Q: What does r²SCAN with the gap of HSE06, with independent particles give for CaAl2C2 (P63/mmc)?
A: The film's extinction coefficient k at 193 nm is 1.72 and the film's refractive index n at 193 nm is 2.98.

Task: estimate the r²SCAN+rVV10 result for the (112̄2) surface of potassium aluminum tin phosphide (KAl₃SnP₄) (P3m1) (remark: may be polar).
Answer: surface energy 1.02 J/m2

Task: estimate the r²SCAN+rVV10 result for AcOI (Imm2).
Answer: formation energy -3.02 eV/atom

Q: What does DFT (r2SCAN) give for monoclinic BaBiO₃ (C2/m)?
A: The magnetic moment is 0.00 μB/atom.